AlTaO4 (space group Pbcn), elements: metals by DFT-HSE06 → ΔE for the lowest-energy site swap of two unlike atoms 2.10 eV
tetragonal HgIn2Se4 (space group #82), elements: metals by r²SCAN+rVV10 → ΔE for the lowest-energy site swap of two unlike atoms 0.22 eV
delafossite AgO2Sc (space group #166), elements: metals by DFT-r2SCAN → ΔE for the lowest-energy site swap of two unlike atoms 5.05 eV
hexagonal GaLuO3 (space group #185), elements: metals by DFT-HSE06 → ΔE for the lowest-energy site swap of two unlike atoms 1.58 eV